We ran r2SCAN on Rb2Al(IO3)6 (space group R-3) and found that its quadrupole coupling size (Al) is 0.301 MHz, its highest NQR line (Al) is 0.090 MHz, its field gradient Vzz (I) is -51.7 ×10²¹ V/m², its field gradient's asymmetry (I) is 0.24, its quadrupole coupling size (I) is 860 MHz and its highest NQR line (I) is 255 MHz.
We ran r²SCAN+rVV10 on K2LiInAs2 (space group Cmce) and found that its energy above hull is 0.0 meV/atom, its cohesive energy is 2.76 eV/atom and its density is 3.68 g/cm³.
We ran r²SCAN+rVV10 on triclinic AlB12H12 (space group No. 2) and found that its electron mass (at 14° from [101]) is 3.2 m_e, its electron mass (at 20° from [10−1]) is 11 m_e and its electron mass (at 14° from the normal to the ac plane) is 27 m_e.
We ran r2SCAN on tetragonal Ca2TiPt7P3 (space group No. 119) and found that its quadrupole coupling size (Ti) is 2.24 MHz and its highest NQR line (Ti) is 0.479 MHz.
When tetragonal ScMg2Pd9 (space group No. 123) is calculated with r2SCAN, the shear modulus is 44.4 GPa, the Young's modulus is 121 GPa, the Poisson ratio is 0.36, the density is 9.46 g/cm³, the hydrostatic bulk modulus is 147 GPa and the universal anisotropy index is 2.2.
We ran r2SCAN on rhombohedral La2YRh9 (space group No. 166) and found that its unscreened plasma energy of free electrons is 3.73 eV, its least unscreened plasma energy over polarisations is 3.13 eV, its lowest plasmon is 10.28 eV, its plasmonic quality −ε1/ε2 at 633 nm is 0.28, its sunlight absorbed by an opaque piece is 35 % and its daylight through a 10 nm film is 18 %.
We ran r2SCAN on tetragonal TaPt2Zn (space group No. 123) and found that its colour CIELAB (L*) is 80, its colour CIELAB (a*) is 0.00, its colour CIELAB (b*) is 2 and its colour CIELAB (C*) is 2.
When CaBi2HfO6 (space group R3) is calculated with r²SCAN + spin-orbit coupling, the valence spin splitting is 32 meV, the conduction spin splitting is 420 meV and the conduction spin splitting coefficient α is 1.3 eV Å.
We ran r2SCAN on orthorhombic PtCu4Zn3 (space group No. 51) and found that its interband ε2 (3 eV) is 7.8 and its interband ε2 (5 eV) is 7.2.
We ran r2SCAN on cubic Cr3Rh2N (space group No. 213) and found that its log moment slope with log volume is 1.30 and its hydrostatic bulk modulus is 172 GPa.
We ran r²SCAN shifted to the HSE06 gap on K3AcNb2O8 (space group P-3m1) and found that its onset of direct absorption at 1 per μm is 6.04 eV, its computed onset above band gap is 0.41 eV, its onset of direct absorption at 10 per μm is 6.39 eV, its direct absorption at 589 nm is 0.00 per μm and its efficiency of an ideal solar cell 0.5 μm thick by direct absorption is 0.0 %.
When Y2MgGa9 (space group P4/mmm) is calculated with r2SCAN, the elastic constant (C11) is 110 GPa, the elastic constant (C12) is 49.1 GPa, the elastic constant (C13) is 48.5 GPa, the elastic constant (C33) is 99.8 GPa, the elastic constant (C44) is 32.6 GPa and the elastic constant (C66) is 28.3 GPa.
When tetragonal Ca2Cu4InSn3 (space group No. 115) is calculated with r2SCAN, the wavelength (dip in reflectance) is 500 nm and the reflectance (dip in reflectance) is 42 %.
When cubic LiVCoGa (space group No. 216) is calculated with HSE06, the computed band gap is 1.35 eV.
We ran r2SCAN on Er2CdS4 (space group Fd-3m) and found that its electrons per atom (filled shells, Er 5d) is 1.8, its electrons per atom (filled shells, Cd 4d) is 10, its band centre from the valence band top (filled shells, Cd 4d) is -7.57 eV, its electrons per atom (filled shells, S 3p) is 4.9 and its band centre from the valence band top (filled shells, S 3p) is -1.74 eV.
We ran r2SCAN on Cu6FeGeSe8 (space group F-43m) and found that its electrons per atom (filled shells, Cu 3d) is 9.6, its band centre from the Fermi level (filled shells, Cu 3d) is -2.28 eV, its electrons per atom (filled shells, Fe 3d) is 6.3, its band centre from the Fermi level (filled shells, Fe 3d) is -3.79 eV, its electrons per atom (filled shells, Ge 4s) is 1.4 and its band centre from the Fermi level (filled shells, Ge 4s) is -9.77 eV.